Computed values

compound  space group  case  method  remark  result
quartz (O<sub>2</sub>Si)  P3<sub>2</sub>21  complex of Hf replacing Si and F replacing O (HfSi–FO), N↑ − N↓ equivalent to 0 μB at q = +1 and 1 μB at q = 0, higher-lying local minimum at q = 0  HSE06  it has rearranged away from the named sites; one charge is never the lowest (negative U); such energies were too low in their lab check  vertical photoionization energy (electron release from charge 0) 3.48 eV; vertical emission energy if radiative (hole capture at charge 0) 4.35 eV
3C-CSi  -  Rh replacing Si (RhSi), total magnetization (μB): 1 for q = 0, 2 for q = -1  r2SCAN  one charge would lose its carrier to a band; such energies were too low in their lab check  vertical photoionization energy (electron release from charge -1) 0.14 eV; vertical emission energy if radiative (hole capture at charge -1) 1.58 eV
rutile O<sub>2</sub>Ti  -  Pt replacing Ti (PtTi), total magnetization (μB): 0 for q = 0, 1 for q = -1  HSE06  depends on the cell's size; such energies were too low in their lab check  vertical photoionization energy (electron release from charge -1) 1.36 eV
HfZrO4  Pc  Y on Zr's site next to a vacancy of O, on the O site with 1 Hf + 2 Zr neighbours at a mean 2.11 Å, net spin 0 μB at charge -1 and 1 μB at charge -2, in a metastable form at charge -1  DD-r²SCAN  one charge is never the lowest (negative U); the pair isn't bound at some charges; such values missed their lab check  vertical photoionization energy (electron release from charge -2) 1.55 eV